Calculated properties

## Rh2IrSn4 (C2/m)
r2SCAN results
first-neighbor distance r(Rh–Sn): 2.57 Å
first-neighbor distance r(Ir–Sn): 2.64 Å

## CsCuVCl6 (C2)
r2SCAN+U+rVV10 results
first-neighbor distance r(Cu–Cl): 2.29 Å
first-neighbor distance r(V–Cl): 2.30 Å
first-neighbor distance r(Cs–Cl): 3.38 Å

## BaPdAuGaSn (P4/nmm)
r2SCAN results
first-neighbor distance r(Pd–Ga): 2.57 Å
first-neighbor distance r(Au–Ga): 2.62 Å
first-neighbor distance r(Au–Sn): 2.90 Å
first-neighbor distance r(Ba–Pd): 3.44 Å

## Fe2Co7Ni (C2/m)
r2SCAN results
first-neighbor distance r(Co–Ni): 2.43 Å
minimum Co–Co interatomic distance: 2.44 Å
first-neighbor distance r(Fe–Co): 2.49 Å

## SrNi2 (C2/m)
r2SCAN results
minimum Ni–Ni interatomic distance: 2.32 Å
first-neighbor distance r(Sr–Ni): 3.00 Å

## Hf2TiNi3PdAs4 (Pm)
r2SCAN results
first-neighbor distance r(Ni–As): 2.38 Å
first-neighbor distance r(Pd–As): 2.47 Å
first-neighbor distance r(Ti–As): 2.49 Å
first-neighbor distance r(Hf–As): 2.69 Å

## KAgMnBr6 (P312)
r2SCAN+U+rVV10 results
first-neighbor distance r(Mn–Br): 2.64 Å
first-neighbor distance r(Ag–Br): 2.67 Å
first-neighbor distance r(K–Br): 3.22 Å

## C18H16ClN3O2 (P-1)
r2SCAN+rVV10 results
first-neighbor distance r(C–H): 1.08 Å
first-neighbor distance r(C–O): 1.22 Å
first-neighbor distance r(C–N): 1.32 Å
minimum N–N interatomic distance: 1.33 Å
minimum C–C interatomic distance: 1.38 Å
first-neighbor distance r(C–Cl): 1.75 Å